Computed values

Crystal  Space group  Case  Theory  Remark  Highest optical phonon frequency at Γ [cm^-1]
B2 RhAl  Pm-3m  at 6 GPa  LDA  without LO-TO splitting  311